First-principles data

Within PBEsol, LaRh$_3$Si$_2$ [P6/mmm, No. 191] (remark: the lattice has imaginary phonons at 295 K in one or more functionals) is found to have an a-axis lattice constant of 5.5689 Å and a unit-cell edge length c of 3.639 Å.